Q: What does r²SCAN ΔSCF on r²SCAN+rVV10 geometries give for a surface O atom (bonded to Si, and to Si of the adsorbate; 0.3 Å below the adsorbate-free surface's top heavy atom; one of 2 alike) beside the adsorbed product of the step O-H* + O-Si(OEt)3* → (O)2Si(OEt)2* + EtOH (earlier: Si(OEt)4 binds at O-H and loses OEt as EtOH) on amorphous SiO2 surface at a coverage of 4.1 OH per nm² (coverage 0.69 per nm²) (remark: its lab check passed, but had no case like this; one small patch, and a learned potential made the glass; the surface is metastable, as it has a lower form; the product may have lower forms)?
A: The O 1s binding energy (referenced to the vacuum level of the adsorbate-free surface, calibrated to one measured line) is 538.27 eV, the XPS chemical shift of O 1s from the substrate component is 0.06 eV, the initial-state component of the O 1s binding energy shift with respect to the substrate line is -0.07 eV and the final-state contribution to the O 1s core-level shift relative to the substrate peak is 0.13 eV.